Computed values

We ran CCSD(T)//ωB97X-D3(BJ) on the gas-phase dissociative ionization e⁻ + TiCl3(SMe) → TiCl2(SMe)⁺ (rearranged) + Cl + 2 e⁻ (remark: not checked against measurements; some of this molecule's thresholds have a large triples correction) and found that its thermodynamic threshold (T = 0 K) is 12.17 eV.
When the cleavage of adsorbed CCN into CN* and C* at the IrSi(011) surface terminated by Si atoms (Miller indices for b < a < c) is calculated with r²SCAN+rVV10//rev-vdW-DF2 (remark: the same calculation in rev-vdW-DF2 missed its lab check), the ETS − EIS, with the adsorbed reactant as initial state is 1.71 eV.
When the gas-phase reaction HfI4 + Si(NH2)4 → Hf(NHSi(NH2)3)I3 + HI (second reactant: a molecular model of an amino group; surface modeled: silicon nitride) is calculated with ωB97X-D3(BJ), the distance between the newly bonded H and I atoms in the second product is 1.61 Å and the MBO(H–I) for the new bond in the second product is 0.99.
When the aqueous cleavage of the Sn-O bond of Sn(OH)2F-OSn(OH)3 (a cluster model of SnO2) by water (3 further explicit waters, in pure water, hydrolysis) is calculated with B3LYP-D4/C-PCM (remark: this method missed its lab check; the metal has fewer neighbors than in many solids, so may react far more easily than its film; the metal may hold too few waters; ωB97M-V's barriers on metals are below measured ones; forms with a further bridge, which can be much lower, were left out), the free energy rise between the two structures that determine the ωB97M-V barrier (25 °C) is 41.6 kJ/mol.
When the reaction O-H* + O-SiMe2(NMe2)* → (O)2SiMe2* + HNMe2 (later ligand exchange; following O-H* + SiMe2(NMe2)2 → O-SiMe2(NMe2)* + HNMe2; the grafted Si is bonded to one O of the surface) on amorphous SiO2 with 4.1 OH per nm² (1.45 nm² cell) is calculated with r²SCAN+rVV10 (remark: one patch of a glass that a learned potential made), the R(H-N) in the transition-state geometry, new bond is 1.02 Å, the R(Si-O) in the transition-state geometry, new bond is 2.33 Å, the TS bond length of the O–H bond that is cleaved is 1.99 Å, the TS bond length of the Si–N bond that is cleaved is 1.93 Å and the lower bound on ν‡ (imaginary mode, absolute value) is 121 1/cm.
We ran ωB97M-V//ωB97X-D3(BJ) on the gas-phase dissociative ionization e⁻ + Rh(Me-amd)(C2H4) → Rh(C2H4) + Me-amd⁺ (rearranged) + 2 e⁻ (Me-amd: N,N'-dimethylacetamidinato) (remark: not checked against measurements) and found that its thermodynamic threshold (T = 0 K) is 11.23 eV.
We ran DFT-r2SCAN on a Ga atom (bonded to 4 O; 3.63 Å from the defect) at an O vacancy (charge 0; the missing O was bonded to 1 In and 2 Ga; nearest metals Ga at 1.3 Å, Ga at 1.6 Å, In at 2.2 Å, In at 3.4 Å and Ga at 3.4 Å) in amorphous In-Ga-Zn oxide (In:Ga:Zn = 1:4:1) (remark: such values missed their lab check; a learned potential made the glass) and found that its ⁷¹Ga C_Q is 13.4 MHz and its ηQ is 0.57.
We ran r²SCAN+rVV10 on OH adsorbed on amorphous InGaZnO4 with 6.9 OH per nm² (coverage 0.86 per nm², intact) (remark: one small patch, and a learned potential made the glass; the surface is metastable, as it has a lower form) and found that its Bader charge on the adsorbate (net, positive for electron loss) is -0.67 e, its E_vac(after adsorption) − E_vac(before adsorption) is 0.06 eV and its size of the Hirshfeld-partitioned spin moment on the adsorbed species is 0.00 μ_B.
We ran harmonic transition-state theory on RPBE//rev-vdW-DF2 on the reaction Ti(CH3CH(CH3)O)(NH2)* → Ti(CH3CH(CH3)O)* + NH2* on N/Ti-terminated TiN(100) and found that its log10(kf/s⁻¹) at 200 °C is -9.7, its log10(kf/s⁻¹) at 300 °C is -5.8, its log10(kf/s⁻¹) at 400 °C is -3.0 and its log₁₀(k_−1/s⁻¹), reverse step, per site with θ = 1 for each reacting adsorbate, T = 300 °C is 9.4.
We ran rev-vdW-DF2 on CH3C adlayer on the Ru(10-15) surface (1.35 nm² surface supercell) and found that its average formation energy per adsorbate at a coverage of 10.3 nm⁻², relative to gas-phase CH4 and H2 is 1.44 eV, its average formation energy per adsorbate at a coverage of 11.1 nm⁻², relative to gas-phase CH4 and H2 is 1.60 eV and its average formation energy per adsorbate at a coverage of 11.8 nm⁻², relative to gas-phase CH4 and H2 is 1.77 eV.
We ran optB88-vdW on rev-vdW-DF2 geometries on an ordered monolayer of the thiol C12H26S (R-SH → RS* + ½ H2, R = dodecyl) on bare Rh(111) (4.02 molecules per nm², 1 per cell) (remark: this kind of calculation missed its lab check; such changes were mostly too negative; noisy by about 0.05 eV) and found that its ΔΦ is -1.58 eV.
We ran ωB97M-V//ωB97X-D3(BJ) on the gas-phase dissociation SiF3(SMe)⁺ → SiF2(SMe)⁺ + F (remark: not checked against measurements) and found that its ΔE of dissociation at 0 K is 4.54 eV.
When an adlayer of RuCp on Al-terminated RuAl(100) (1.07 nm² surface supercell) is calculated with rev-vdW-DF2 (remark: not checked against measurements; at best metastable in rev-vdW-DF2; a forced packing, past saturation), the average formation energy per adsorbate at a coverage of 4.7 nm⁻², relative to bulk Ru and gas-phase CH4 and H2 is 5.84 eV.
We ran HSE06 on r²SCAN geometries on a Ga atom (neighbours O at 1.79, 1.82 and 1.87 Å; nearest metal Zn at 2.74 Å; 1.77 Å from the defect) with the most spin in its sphere at an O vacancy (charge +1; the missing O was bonded to 1 In, 1 Ga and 2 Zn; nearest metals Ga at 1.8 Å, In at 2.3 Å, Zn at 2.3 Å, Zn at 2.5 Å and Zn at 3.4 Å) in amorphous InGaZnO_x (In/Ga/Zn molar ratio 4/1/1) (remark: a learned potential made the glass; it may ionize in a larger cell; this form is never the stable one in HSE06) and found that its l = 0 component of the spin population in the atom's PAW augmentation sphere is 0.082 electrons, its p-orbital spin population in the atom's PAW sphere is 0.099 electrons and its nd↑ − nd↓ in the atom's PAW sphere is 0.008 electrons.
When gaseous PI3⁻ (doublet, anion of: phosphorus triiodide) is calculated with ωB97X-D3(BJ), the harm. freq. (mode 1/6, ascending) is 40 1/cm, the harm. freq. (mode 2/6, ascending) is 67 1/cm, the harm. freq. (mode 3/6, ascending) is 82 1/cm, the harm. freq. (mode 4/6, ascending) is 178 1/cm, the harm. freq. (mode 5/6, ascending) is 180 1/cm and the harm. freq. (mode 6/6, ascending) is 359 1/cm.
When a Bi_Zn center in B4 zinc monoxide (direction-averaged, q = +1, n_def = 1e20 cm⁻³, carrier-phonon scattering not included) is calculated with HSE06 (partly with r²SCAN force constants) + T-matrix and Boltzmann transport (remark: the same calculation in r2SCAN missed its lab check on dopants that give free carriers; the defect's scattering is probably a little low), the phonon thermal conductivity at 200 K is 32.7 W/mK, the phonon thermal conductivity at 400 K is 19.6 W/mK and the phonon thermal conductivity at 600 K is 13.7 W/mK.
We ran PBE0-D3(BJ)//ωB97X-D3(BJ) on the gas-phase dissociative ionization e⁻ + RhCp(cod) → RhCp⁺ + cod + 2 e⁻ (cod: 1,5-cyclooctadiene) (remark: not checked against measurements) and found that its thermodynamic threshold (T = 0 K) is 10.16 eV.
When gaseous SiPh⁻ (triplet, anion of: phenylsilicon) is calculated with PBE0-D3(BJ)//ωB97X-D3(BJ) (remark: the singlet is spin-contaminated, so the true gap is probably about twice this), the ΔE_elec(singlet − triplet) is 0.19 eV.
When zb-Al0.67Sc0.33N:Lu with Lu on 16.7% of cation sites (relaxed lattice parameters and positions (zero stress), one Al24Sc16Lu8N48 SQS, no configurational averaging) is calculated with DFT (LDA) (remark: not checked against measurements), the a is 4.608 Å.
When chlorine at a Σ13 (431)[-111] symmetrical tilt grain boundary in body-centered cubic molybdenum (interstitial occupancy, solute areal density of 0.99×10¹⁴ cm⁻²) is calculated with LAK + Landauer transport (remark: the same calculation in r2SCAN missed its lab check on pure metals' clean boundaries; may not be converged), the ΔγGB (specific resistance change from the clean GB) is 0.075 fΩ m², the specific resistance (resistance × area) is 0.938 fΩ m², the average electron reflection coefficient is 51.7 % and the Landauer conductance divided by cross-sectional area is 0.5511 ×10¹⁵ S/m².
When one Zr atom on free-standing monolayer h-BN with a six-atom hole (one ring) whose 6 rim atoms each carry one H is calculated with RPBE on r²SCAN+rVV10 geometries (remark: not checked against measurements), the energy barrier for passing through the monolayer from the landing site is 0.20 eV.
We ran ωB97X-D3(BJ) on gaseous CF2Cl2⁻ (doublet, much stretched, anion of: dichlorodifluoromethane) and found that its smallest C–F separation is 1.342 Å and its smallest C–Cl separation is 1.818 Å.
When the reaction O-H* + MoCl5 → O-MoCl4* + HCl at a full inhibitor layer of (dimethylamino)dimethyl(octyl)silane (bound by SiMe2(nOct)(NMe2) + H* → SiC10H23* + C2H7N; 2.7 per nm²), less one molecule per cell, on amorphous Al2O3 with 7.2 OH per nm² (1.11 nm² cell) is calculated with r²SCAN+rVV10 (remark: energies may be too low, as the slab itself rearranged; one patch of a glass that a learned potential made; the slab has a lower form), the H–Cl distance between the reacting atoms in the transition state is 1.50 Å, the Mo–O distance between the reacting atoms in the transition state is 1.93 Å, the O–H distance between the reacting atoms in the transition state is 1.29 Å and the Mo–Cl distance between the reacting atoms in the transition state is 2.68 Å.
When the reaction PO* → O* + P* on Al-terminated θ-CuAl2(001) is calculated with r²SCAN+rVV10//rev-vdW-DF2 (remark: not checked against measurements), the reaction energy with each species adsorbed separately is -1.88 eV.
When the CCH2CH2CHCCH2CHC/Ir(211) adsorption system is calculated with optB88-vdW//rev-vdW-DF2 (remark: the same calculation in rev-vdW-DF2 missed its lab check), the formation energy referenced to gas-phase CH4 and H2 is 6.13 eV.
When monoclinic P21/c ZrO2 co-doped with Lu (6.25%) and Nb (6.25%) on the cation sublattice (relaxed lattice parameters and positions (zero stress), one Zr28Lu2Nb2O64 SQS, no configurational averaging) is calculated with r²SCAN+rVV10, the monoclinic β angle is 99.1 degrees and the cell volume normalized per cation site is 34.98 Å³.
When a F_C center in cubic carbon in Fd-3m (charge +2, spin 1/2, about C3v symmetry, nucleus: C with 4 C at 1.53 to 1.57 Å, 2.31 Å from the atom with the most spin, mean of 3 alike) is calculated with PBEsol on HSE06 geometries, the ¹³C isotropic hyperfine parameter a_iso is 10.9 MHz, the dipolar ¹³C hyperfine coupling constant T (A∥ = a_iso + 2T) is 2.02 MHz and the Voronoi spin population of the atom is 0.015 electrons.
When As migration by the interstitial mechanism in bixbyite In2O3 in Ia-3 (path: the lowest for long-range travel, charge +3) is calculated with DFT-r2SCAN (remark: a rival form or path lies close; not checked against measurements), the migration barrier at a hydrostatic volumetric strain of -1.5% is 1.673 eV, the migration barrier at a hydrostatic volumetric strain of +1.5% is 1.543 eV, the migration energy at -1% strain under uniaxial stress along [110], most favorable orientation is 1.625 eV and the migration energy at +1% strain under uniaxial stress along [110], most favorable orientation is 1.594 eV.
When gaseous HfCl(NMe2)3 (name: chlorotris(dimethylamido)hafnium) is calculated with r²SCAN-D4//ωB97X-D3(BJ) (remark: not checked against measurements; the ion is at best metastable), the anion vertical detachment energy is 1.01 eV.
We ran harmonic transition-state theory on rev-vdW-DF2 on breakdown of COH already adsorbed on Al/Rh-terminated RhAl(110) into OH* and adsorbed C (remark: this method missed its lab check on barriers) and found that its log10(kf/s⁻¹) at 200 °C is 2.6, its log10(kf/s⁻¹) at 300 °C is 4.3, its log10(kf/s⁻¹) at 400 °C is 5.6 and its log₁₀(k_−1/s⁻¹), reverse step, per site with θ = 1 for each reacting adsorbate, T = 300 °C is 6.6.
When one Ru atom on free-standing pristine monolayer 1H-WSe2, at 4% biaxial tension (at the transition state for passing through) is calculated with r²SCAN+rVV10, the energy required to deform the sheet is 2.43 eV.
We ran ωB97M-V//ωB97X-D3(BJ) on gaseous Cu(acac)(PH3) (name: (acetylacetonato)(phosphine)copper) (remark: not checked against measurements; the double hybrid and the other functionals disagree) and found that its vertical IP is 7.71 eV and its IE_ad is 7.19 eV.